DFT results

With r2SCAN, we obtain for Mg2Ni2Ga3 (C2/m) a bulk modulus of 94 GPa.
Calculations on Ca2VO4 (Pbam, No. 55) with r2SCAN+U yield a bulk modulus of 144 GPa.
With r2SCAN, we obtain for Ta2CoSi2 (C2/m) a bulk modulus of 230 GPa.
Calculations on Cu2MnIn (Fm-3m) with r2SCAN yield a bulk modulus of 111 GPa.